| Crystal | Space group | Theory | Remark | E_form [eV atom⁻¹] |
|---|---|---|---|---|
| MoNi5 | P-62m | DFT (LDA) | doubtful: it includes the strain energy of another functional's geometry | -0.07 |
| AgCl6CrTl2 | C2/m | DFT-PBEsol | - | -0.96 |
| Nb2S7Se3Sn3 | Cm | r2SCAN+D3(BJ) | - | -0.73 |
| GaH6Na3 | Fm-3m | DFT-PBEsol | - | -0.04 |